Computed values

thermal ALD of Rh on Rh(100) from Rh(CH2CHCHCH2)Cp, then HCOOH, doses: 10 Pa for 2 s then 100 Pa for 10 s, with 5 s purges | a mean-field microkinetic model on rev-vdW-DF2 (worse than guessing on published processes) (remark: this model missed its lab check; the precursor already loosens a ligand as it lands; the model has no sink for the precursor's carbon, so any that stays limits growth; saturation is unsure, as dense layers rebuild the surface; no growth of Rh, with solid C favoured; that may be false, as this functional puts deposition too far uphill) | net Rh growth per cycle (100 °C): 0.033 atoms/nm² | net Rh growth per cycle (200 °C): 0.00 atoms/nm² | net Rh growth per cycle (300 °C): 0.00 atoms/nm²